Compound & Symmetry & System & Functional & Effective mass of electrons [m_0] \\
\hline
BaZrPbO$_5$ & C2/c, no. 15 & -0.5% biaxial strain parallel to (100) & PBEsol & 0.35 \\
InTeO3H & P-1 & - & MGGAC & 0.50 \\
NaGeBiTe3 & P3m1 & +1% uniaxial strain along [0001] & r²SCAN & 0.19 \\
Ba8Sn3GeP8 & P1 & -2.4% biaxial strain in the (001) plane & PBEsol & 0.44 \\
CsPbF3 & R3c & - & r²SCAN & 0.90 \\
C$_{20}$H$_8$N$_2$S$_4$ & P2$_1$, no. 4 & under 4.5 GPa & r2SCAN+D3(BJ) & 5.52 \\
Cu$_2$BiSbS$_2$F$_4$ & Amm2, no. 38 & - & rSCAN & 0.46 \\
RbKC2O2 & Cmcm & +3% uniaxial strain along [010], other dimensions held & r²SCAN & 0.65 \\